Calculated properties

Q: What does HSE06 ΔSCF give for an As atom (bonded to 1 Si at 2.42 Å and 3 In at 2.67 to 2.74 Å; bonded to the added Si; 1.9 Å into the InAs from the interface) at an In dangling bond (backed by two As and one O) with Si in place of the In (charge +1; spin moment 1 μB; 0.1 Å into the InAs from the interface) in a stack of In-terminated InAs(001) capped with HfO<sub>2</sub> (remark: atoms' shifts narrowly missed their lab check; one small model of the interface; the mean of any spin-split line)?
A: The As 3d XPS peak shift towards higher binding energy from the mean peak position inside defect-free InAs is 0.40 eV.

Q: What does HSE06 ΔSCF give for an As atom (bonded to 1 Ga at 2.42 Å, 2 Al at 2.45 to 2.63 Å and 1 In at 2.63 Å; 3.7 Å from the defect's centre; 1.0 Å into the In0.5Ga0.5As from the interface) at a regular As-As bond with added F (charge -1; 0.2 Å into the In0.5Ga0.5As from the interface) in a stack of As-terminated In<sub>0.5</sub>Ga<sub>0.5</sub>As(001) capped with Al<sub>2</sub>O<sub>3</sub> (remark: atoms' shifts narrowly missed their lab check; one small model of the interface; the alloy is an ordered stand-in; the passivant doesn't stay bonded at the defect)?
A: The As 3d CLS vs. the same atom with the defect absent is -0.79 eV.